Simulation summary

When monoclinic LuScNb2O8 (Cm) is calculated with MACE-MPA-0 (machine-learned potential), the wavenumber of the lowest-lying optical phonon at the Brillouin zone centre (negative if imaginary) is 72.89 cm-1.

We ran MACE-MPA-0+D3(BJ) (machine-learned potential) on monoclinic Cu2SnS3 (Cc) (+0.5% strain applied along the [001] axis) and found that its wavenumber of the lowest-lying optical phonon at the Brillouin zone centre (negative if imaginary) is 54.48 cm-1.

We ran DFT-PBEsol on tetragonal YSi2NbO8 (I-4m2) and found that its wavenumber of the lowest-lying optical phonon at the Brillouin zone centre (negative if imaginary) is 109.9 cm-1, its ε_∞ (isotropic average) is 4.506, its isotropic average of the lattice thermal conductivity tensor at room temperature is 12.71 W m⁻¹ K⁻¹, its lattice thermal conductivity perpendicular to the c axis at room temperature is 12.06 W m⁻¹ K⁻¹, its c-axis lattice thermal conductivity at room temperature is 14.00 W m⁻¹ K⁻¹ and its lattice thermal conductivity (κ_xx + κ_yy + κ_zz)/3 at room temperature with one isotope per element is 12.73 W m⁻¹ K⁻¹.

We ran DFT-r2SCAN on Cd5ZnSe2Te4 (P3m1) and found that its wavenumber of the lowest-lying optical phonon at the Brillouin zone centre (negative if imaginary) is 19.45 cm-1.

When monoclinic KMgCuS2 (P2/c) (under 1.5 GPa) is calculated with DFT-PBEsol, the wavenumber of the lowest-lying optical phonon at the Brillouin zone centre (negative if imaginary) is -28.18 cm-1.

We ran DFT-PBEsol on SnO2 (Pnma) (on the lattice of TiO2) and found that its wavenumber of the lowest-lying optical phonon at the Brillouin zone centre (negative if imaginary) is 78.20 cm-1, its ε_∞ (isotropic average) is 4.197 and its polarization-averaged long-wavelength refractive index is 2.049. Experimentally, unstrained SnO2 (P42/mnm) has a refractive index of 2.04. Experimentally, unstrained SnO2 (rutile, P42/mnm) has an electronic permittivity of 3.92 (low temperature).

We ran DFT-PBEsol on tetragonal In4AlN5 (I-4m2) and found that its wavenumber of the lowest-lying optical phonon at the Brillouin zone centre (negative if imaginary) is 81.88 cm-1.

When tetragonal SiGe3O8 (P-4) is calculated with DFT (LDA), the wavenumber of the lowest-lying optical phonon at the Brillouin zone centre (negative if imaginary) is 43.62 cm-1.

When cubic LiScAuAl (F-43m) is calculated with rev-vdW-DF2, the wavenumber of the lowest-lying optical phonon at the Brillouin zone centre (negative if imaginary) is 169.3 cm-1.

When rhombohedral InScAl3N5 (R3m) (+2.4% strain applied along the [0001] axis) is calculated with DFT-PBEsol, the wavenumber of the lowest-lying optical phonon at the Brillouin zone centre (negative if imaginary) is 69.87 cm-1, the ε_∞ (isotropic average) is 5.876 and the polarization-averaged long-wavelength refractive index is 2.424.

We ran rVV10 on tetragonal In2CdF4 (I4/mmm) (+3.6% (001) biaxial strain) and found that its wavenumber of the lowest-lying optical phonon at the Brillouin zone centre (negative if imaginary) is 46.67 cm-1.

We ran rVV10 on trigonal Y2S3 (P-3m1) and found that its wavenumber of the lowest-lying optical phonon at the Brillouin zone centre (negative if imaginary) is 87.79 cm-1.

We ran DFT-r2SCAN on tetragonal LaAgMo2O8 (I-4) (biaxially strained by +3% in the (001) plane, cell otherwise fixed) and found that its wavenumber of the lowest-lying optical phonon at the Brillouin zone centre (negative if imaginary) is 55.31 cm-1, its ε_∞ (isotropic average) is 4.204, its polarization-averaged long-wavelength refractive index is 2.050 and its refractive index difference n_e − n_o is -0.022.

We ran PET-MAD-S 1.6 (machine-learned potential) on trigonal RaPbTeO6 (P312) and found that its wavenumber of the lowest-lying optical phonon at the Brillouin zone centre (negative if imaginary) is 77.98 cm-1.

When tetragonal ScNbMn2 (P4/mmm) is calculated with DFT-PBEsol, the wavenumber of the lowest-lying optical phonon at the Brillouin zone centre (negative if imaginary) is 131.9 cm-1.

When orthorhombic Cd3Hg2S4Te (Imm2) is calculated with DFT (LDA), the wavenumber of the lowest-lying optical phonon at the Brillouin zone centre (negative if imaginary) is 18.39 cm-1.

When rhombohedral Nb2Mo3Al (R-3m) is calculated with DFT-HSE06, the wavenumber of the lowest-lying optical phonon at the Brillouin zone centre (negative if imaginary) is 149.9 cm-1.

When In2Ga3P3As2 (R3m) (+1.5% biaxial strain in the (11-20) plane, other dimensions held) is calculated with MACE-MPA-0+D3(BJ) (machine-learned potential), the wavenumber of the lowest-lying optical phonon at the Brillouin zone centre (negative if imaginary) is 38.65 cm-1.

We ran DFT-r2SCAN on monoclinic PtAuBi3 (P2_1/m) (lattice parameters set to NiAuBi3 values) and found that its wavenumber of the lowest-lying optical phonon at the Brillouin zone centre (negative if imaginary) is 30.69 cm-1.

We ran DFT-PBEsol on monoclinic HgZn3S4 (Cm) (under 0.5 GPa) and found that its wavenumber of the lowest-lying optical phonon at the Brillouin zone centre (negative if imaginary) is 31.58 cm-1.

We ran DFT-r2SCAN on monoclinic Y5InN6 (P2/m) (+2.4% (010) biaxial strain) and found that its wavenumber of the lowest-lying optical phonon at the Brillouin zone centre (negative if imaginary) is 58.37 cm-1.

We ran DFT-r2SCAN on hexagonal CsAlSi (P6_3/mmc) and found that its wavenumber of the lowest-lying optical phonon at the Brillouin zone centre (negative if imaginary) is 38.13 cm-1.

When tetragonal AgMn2InTe4 (I-42m) (-1.5% (001) biaxial strain) is calculated with DFT-HSE06, the wavenumber of the lowest-lying optical phonon at the Brillouin zone centre (negative if imaginary) is 38.45 cm-1.

When tetragonal CaPd3B (P4mm) (under +1.5% shear between [001] and [110]) is calculated with DFT-PBEsol, the wavenumber of the lowest-lying optical phonon at the Brillouin zone centre (negative if imaginary) is 114.3 cm-1.

We ran PET-OMat-S+D3(BJ) (machine-learned potential) on tetragonal BCl (P4_2/nmc) (under 1.5 GPa) and found that its wavenumber of the lowest-lying optical phonon at the Brillouin zone centre (negative if imaginary) is 64.06 cm-1.

We ran DFT-r2SCAN on ThCr2Si2-type LaCo2P2 (I4/mmm) and found that its wavenumber of the lowest-lying optical phonon at the Brillouin zone centre (negative if imaginary) is 116.3 cm-1.

We ran DFT-r2SCAN on cubic ScZrRhCu (F-43m) (biaxially strained by +2.25% in the (001) plane, cell otherwise fixed) and found that its wavenumber of the lowest-lying optical phonon at the Brillouin zone centre (negative if imaginary) is 58.41 cm-1.

We ran DFT-r2SCAN on Cs2SrMg2S4 (C2/m) (-1.6% biaxial strain in the (001) plane) and found that its wavenumber of the lowest-lying optical phonon at the Brillouin zone centre (negative if imaginary) is 40.67 cm-1.

When orthorhombic La4O4TeS (Cmmm) (-0.8% (100) biaxial strain) is calculated with DFT-PBEsol, the wavenumber of the lowest-lying optical phonon at the Brillouin zone centre (negative if imaginary) is 50.76 cm-1, the ε_∞ (isotropic average) is 6.427 and the polarization-averaged long-wavelength refractive index is 2.535.

When rhombohedral Ga5N3Sb2 (R3m) is calculated with PET-OMat-S (machine-learned potential), the wavenumber of the lowest-lying optical phonon at the Brillouin zone centre (negative if imaginary) is -27.73 cm-1.

When InGaAl2P4 (P-42m) (+2.4% uniaxial strain along [001]) is calculated with DFT-PBEsol, the wavenumber of the lowest-lying optical phonon at the Brillouin zone centre (negative if imaginary) is 77.31 cm-1.

We ran vdW-DF3-opt1 on tetragonal Zn5Ag (P4/mmm) and found that its wavenumber of the lowest-lying optical phonon at the Brillouin zone centre (negative if imaginary) is 29.91 cm-1.